DFT results

amorphous SiO2 with 4.1 OH groups/nm², C atom (in a molecule with no bond to the surface; bonded to 3 H and Hf; C-Hf 2.24 Å) of intact adsorbed HfCp2Me2, adsorbed at a surface density of 0.69 × 10¹⁴ per cm² by r2SCAN on r2SCAN+rVV10 geometries (remark: one small patch, and a learned potential made the glass; the surface is metastable, as it has a lower form) -> Q_Bader of C (ground state) -0.42 e, Bader charge on core-ionised C, counting the hole's positive charge -1.23 e, ΔN_Bader of the adsorbate (core-hole state minus ground state, overestimates charge transfer) 0.06
MgAlSi [Pnma] by DFT-r2SCAN (remark: not checked against measurements) -> Sharvin conductance per unit area through the (001) plane 0.567 ×10¹⁵ S/m², Sharvin conductance per unit area through the (100) plane 0.276 ×10¹⁵ S/m², Sharvin conductance per unit area through the (010) plane 0.658 ×10¹⁵ S/m², Sharvin conductance per unit area through the (110) plane 0.580 ×10¹⁵ S/m², Sharvin conductance per unit area through the (101) plane 0.410 ×10¹⁵ S/m², Sharvin conductance per unit area through the (011) plane 0.622 ×10¹⁵ S/m²
H_i near the a-Al2O3/a-InGaZn4O7 interface, host a-InGaZn4O7, depth from interface 1: 1.2 Å, bonded neighbors: 1 O at q = +1, 1 In at q = -1 by TASK (remark: one site in one model; one charge is only metastable; its depth differs with its charge; the same calculation in HSE06 missed its lab check) -> trap energy ET − EV for the +1/0 transition, with respect to the a-InGaZn4O7 valence band 4.38 eV
amorphous In-Ga-Zn oxide (In:Ga:Zn = 4:2:3), O atom (bonded to 2 In and 1 Zn; 4.00 Å from the defect) at interstitial H (charge -1; as a hydroxyl; nearest metals In at 2.3 Å, Zn at 2.5 Å, In at 2.6 Å, Zn at 2.8 Å and In at 2.9 Å) by LAK on r2SCAN geometries (remark: such values missed their lab check; a learned potential made the glass; metals trap two of the electrons, and in HSE06 such forms are almost never as stable as charge +1; includes a lasting rearrangement of the glass) -> electric quadrupole coupling constant C_Q of the O-17 nucleus -2.32 MHz
gas-phase reaction NH3 + SiCl(OSiH3)3 → HCl + Si(NH2)(OSiH3)3, second reactant: a molecular model of a chloride; surface modeled: silica by PBE0-D3(BJ)//ωB97X-D3(BJ) (remark: not checked against measurements; the saddle lies below the separated products) -> activation enthalpy at 298 K relative to the separated reactants on the singlet surface 28.5 kJ/mol
aqueous cleavage of the Si-O bond of Si(OSi(OH)3)2(OH)-OSi(OH)3 (a cluster model of SiO2) by HF2⁻, microsolvated by 3 extra waters, 1 mol/L etchant, associative route by ωB97M-V/C-PCM//B3LYP-D4 (remark: this method missed its lab check) -> maximum Gibbs energy rise from the reactants or any minimum to a later transition state at 25 °C 53.0 kJ/mol, log₁₀(k_TST/s⁻¹) per bond (25 °C, [etchant] = 1 M) 3.5
wurtzite ZnO with 4.17% Li and 4.17% In on the cation sublattice, unstressed, disorder represented by a single Zn44Li2In2O48 quasirandom cell by DFT-r2SCAN (remark: not checked against measurements) -> squared thickness-mode coupling factor k_t² 9.2 %
gaseous SeO3⁻, doublet, anion of: selenium trioxide by ωB97X-D3(BJ) -> Se–O interatomic distance (central atom to ligand) 1.641 Å, O–Se–O interatomic angle 113 degrees
In4AsP3 [P-43m], W_i center, ordered alloy by DD-RSH-CAM (remark: a lower state may be missing; spin-orbit coupling matters here, and is left out; less sure for a partly filled d or f shell; a charge may not be stable; this method missed its lab check) -> transition level (4+/3+) above Ev 0.12 eV, transition level (4+/3+) below Ec 1.05 eV
amorphous In-Ga mixed oxide with a molar In-to-Ga ratio of 1:1, O atom (bonded to 2 In and 1 Ga; 2.87 Å from the defect) at interstitial H (charge -1; as H on metal; nearest metals Ga at 1.8 Å, In at 2.0 Å, In at 2.7 Å, In at 3.1 Å and In at 3.4 Å) by HSE06 on r2SCAN geometries (remark: such values missed their lab check; a learned potential made the glass; usually not the lowest form at this charge; includes a lasting rearrangement of the glass; the sign means little, as η is near 1) -> electric quadrupole coupling constant C_Q of the O-17 nucleus -3.47 MHz
electron-impact fragmentation of GaOI gas into the cation GaI⁺ and the atomic anion O⁻ by B2GP-PLYP-D3(BJ)//ωB97X-D3(BJ) (remark: not checked against measurements) -> Eth (thermochemical, 0 K) 10.96 eV
zinc-blende GaAs [F-43m], interstitial O, charge 0, C1 symmetry by HSE06 at r2SCAN's lattice -> O-As bond distance at the defect in the 64-site cell with one k-point 1.754 Å
InGaZnO4 [P2/m], Co on Ga's site, Ga and Zn ordered in rows, charge 0, spin 2, about Cs symmetry, nucleus: Co with 5 O at 1.87 to 2.16 Å, part of the defect and with the most spin by PBEsol on HSE06 geometries (remark: not checked against measurements) -> quadrupolar coupling constant CQ of ⁵⁹Co 149 MHz
surface-chlorinated monoclinic HfO2(-111) (Cl coverage: 9.2 atoms/nm²), reaction Hf* + 4 Cl* + Hhfac(g) → Hf vacancy + HfCl3(hfac)(g) + HCl(g) at a top Hf atom (originally bonded to 4 O and 3 Cl), 1.31 nm² slab cell by HSE06-D3(BJ)//r2SCAN+rVV10 (remark: r2SCAN+rVV10 missed its lab check on which materials etch; includes the strain of a crowded layer; may include a rearrangement of the surface) -> overall reaction energy, normalized per atom removed 1.72 eV
aqueous cleavage of the Al-N bond of [Al(OH)3-NH2]⁻ (a cluster model of AlN in an alkali) by F⁻, 3 added explicit waters, c(etchant) = 1 mol/L, via initial addition of the new group to the metal by ωB97M-V/SMD//B3LYP-D4 (remark: this method missed its lab check; continuum solvation is poor at so high a charge; includes the metal's uptake of water; the metal may hold too few waters) -> ΔE_elec of the reactant complex vs. separated reactants -97.0 kJ/mol, ΔE‡_el (separated reactants → TS1, Al-F bond formation) -57.4 kJ/mol, electronic energy of the pre-cleavage intermediate bearing a new non-water ligand on the metal, referenced to the free reactants -87.4 kJ/mol, TS2 electronic energy (Al-N bond breaks, vs. free reactants) -66.4 kJ/mol, electronic energy of the product complex relative to the isolated reactants -97.6 kJ/mol
gas-phase dissociative electron attachment e⁻ + AlMe3(thf) → AlMe2(thf)⁻ (as loosely held pieces) + CH3, thf: tetrahydrofuran by B2GP-PLYP-D3(BJ)//ωB97X-D3(BJ) (remark: not checked against measurements) -> Eth (thermochemical, 0 K) 3.40 eV
a-HfO2/a-Al2O3 interface with a nearby oxygen vacancy, d = 4.1 Å from interface 2 into a-HfO2, local coordination 3 × Hf by DFT-r2SCAN (remark: one site in one model; shallow levels aren't counted; a lower structure may be missing) -> energetically favored charge state with the Fermi level at the top of the valence band of amorphous HfO2 2 e, equilibrium charge state at EF = EC in a-HfO2 0.00 e
adsorbed NHNH on Ru(10-11) by optB88-vdW//rev-vdW-DF2 (remark: the same calculation in rev-vdW-DF2 missed its lab check on binding energies) -> harmonic free energy of adsorption at 10 Pa and 200 °C -1.97 eV, harmonic free energy of adsorption at 10 Pa and 300 °C -1.70 eV, harmonic free energy of adsorption at 10 Pa and 400 °C -1.43 eV
polar orthorhombic (Pca21) Hf0.5Zr0.5O2 with Ce on 3.12% of the cation sites, fully relaxed, one Zr16Hf15CeO64 SQS, uniform switching through the tetragonal P4_2/nmc structure by DFT-r2SCAN (remark: not checked against measurements) -> ferroelectric switching barrier 54.6 meV per formula unit, energy offset of the reversed-polarization state from the starting state, without dopant migration 0.2 meV per formula unit, Ps along c (ΔP/2) 50.7 μC cm⁻²
the aqueous equilibrium [In(H2O)6]³⁺ + C3H6NO3⁻ ⇌ [In(C3H6NO3)(H2O)4]²⁺ + 2 H2O, ligand, in any protonation state: L-serinate by DLPNO-CCSD(T)/CBS//B3LYP-D4 plus ωB97M-V/SMD solvation with no outer waters (remark: the same calculation in ωB97M-V/SMD missed its lab check; the method's mean absolute error on like measurements is 9.5 log units) -> lg K for complex formation at 25 °C 20.7
gas-phase reaction HfCpCl3 + Si(OH)2(OSiH3)2 → Hf(OSi(OH)(OSiH3)2)CpCl2 + HCl, second reactant: a molecular model of a geminal silanol; surface modeled: silica by PW6B95-D3(BJ)//ωB97X-D3(BJ) (remark: not checked against measurements) -> activation enthalpy at 298 K relative to the separated reactants on the singlet surface -11.7 kJ/mol
Si, (Zn_Si–H_i) defect complex, charge -1, Cs symmetry, local vibrational mode: the highest of 2, mainly a stretch of Si-H by HSE06 at r2SCAN's lattice (remark: rough, as the stretch pulls hard on its neighbours) -> harmonic mode frequency ω (64-site supercell, Brillouin zone sampled at one point) 2169 cm⁻¹
reaction of HF with GeH2(OH)–TeGeH3 (model compound for GeTe) that cleaves the Ge–Te linkage in aqueous solution, microsolvated by 3 extra waters, 1 mol/L etchant, associative route by ωB97M-V/C-PCM//B3LYP-D4 (remark: this method missed its lab check) -> free energy of the pre-reaction complex with respect to the isolated reactants at 25 °C 24.2 kJ/mol, first transition-state Gibbs energy referenced to infinitely separated reactants (germanium–fluorine bond formation and 2 hydrogen transfers, 25 °C) 60.5 kJ/mol, Gibbs energy of the addition intermediate at 25 °C measured from the isolated reactants 56.5 kJ/mol, Gibbs free energy of TS2 (Ge–Te bond cleavage) relative to the separated reactants at 25 °C 75.0 kJ/mol, Gibbs energy ΔG of the post-reactive complex relative to the reactants at infinite separation (25 °C) 62.1 kJ/mol
GaP, P_i center, charge 0, spin 1/2, about Cs symmetry, nucleus: Ga with 4 P at 2.24 to 2.40 Å, 2.24 Å from the atom with the most spin by r2SCAN on HSE06 geometries -> net spin within the atom's Voronoi cell 0.007 electrons